We ran r2SCAN on Al diffusion along the (11-22)[1-100] symmetric tilt grain boundary in hcp Ru (remark: this method missed its lab check) and found that its energy of substitutional Al relative to the lowest-energy Al configuration there is 0.00 eV and its ΔE(Al_Ru–V_Ru) vs. the lowest-energy Al configuration there is 2.17 eV.